Calculated properties

Calculations on BiMn2InO6 (space group R3) with CHGNet 0.3.0 (machine-learned potential) yield a lowest ω_opt(Γ) (< 0 if imaginary) of 91.40 cm^-1.
With GGA-PBE, we obtain for HfZrGe₂O₈ (space group I4̄) (+3% (100) biaxial strain, out-of-plane dimension fixed) a CBM effective mass of 0.76 m0.
With PBE+U, we obtain for the Eu-Pd-Ni-Ag compound Eu₃PdNiAg (space group P2₁/m) an a of 6.051 Å, a lattice constant b of 4.474 Å, a lattice parameter c of 12.04 Å and a lattice angle β of the conventional cell of 97.40 degrees.
Calculations on Y2ScInN4 (space group C2/m) with GGA-PBE yield a CBM effective mass of 0.38 m0.